Calculated properties

Calculations on the reaction SiH2I2 → SiH2I* + I* on amorphous Si3N4 with surface densities of 4.3 NH2 and 4.3 NH per nm² (1.16 nm² surface unit cell) with r2SCAN+rVV10 (remark: this method missed its lab check on barriers; its edge-sharing tetrahedra may be unusually reactive; one patch of a glass that a learned potential made; the adsorbed molecule has a nearly broken bond; the slab has a lower form) yield an activation barrier relative to the adsorbed state of 0.92 eV.